gaseous Co(acac)2, acac: acetylacetonato
functional: PBE0-D3(BJ)
energy of the doublet relative to the quartet: 52.7 kJ/mol

gaseous Co(guan)2, guan: N,N'-diisopropyl-2-dimethylamidoguanidinato
functional: ωB97M(2)//PBE0-D3(BJ)
remark: a ground state's spin is unsure
energy of the doublet relative to the quartet: -4.0 kJ/mol

gaseous Mo(Me-amd)3, Me-amd: N,N'-dimethylacetamidinato
functional: ωB97M-V//PBE0-D3(BJ)
energy of the doublet relative to the quartet: 60.5 kJ/mol

gaseous Co(Me-amd)2, Me-amd: N,N'-dimethylacetamidinate
functional: r2SCAN-D4//PBE0-D3(BJ)
remark: a ground state's spin is unsure
energy of the doublet relative to the quartet: -1.1 kJ/mol

gaseous Co(NH2NH)Cl
functional: ωB97M-V//ωB97X-D3(BJ)
energy of the doublet relative to the quartet: 39.9 kJ/mol

gaseous Co(acnac)2, acnac: 4-methylamino-3-penten-2-onato
functional: ωB97M-V//PBE0-D3(BJ)
remark: a ground state's spin is unsure
energy of the doublet relative to the quartet: 37.0 kJ/mol

gaseous Co(tfac)2, tfac: trifluoroacetylacetonato
functional: PBE0-D3(BJ)
energy of the doublet relative to the quartet: 51.2 kJ/mol

gaseous ReI4
functional: PBE0-D3(BJ)
remark: a ground state's spin is unsure
energy of the doublet relative to the quartet: 18.5 kJ/mol

gaseous RhClF5
functional: r2SCAN-D4//ωB97X-D3(BJ)
remark: the doublet is spin-contaminated, so the true gap may be twice this
energy of the doublet relative to the quartet: 46.4 kJ/mol

gaseous Ir(C2H5)F5
functional: PBE0-D3(BJ)//ωB97X-D3(BJ)
remark: strong spin-orbit coupling is left out
energy of the doublet relative to the quartet: 22.9 kJ/mol

gaseous IrCl4
functional: r2SCAN-D4//PBE0-D3(BJ)
remark: a ground state's spin is unsure
energy of the doublet relative to the quartet: 38.6 kJ/mol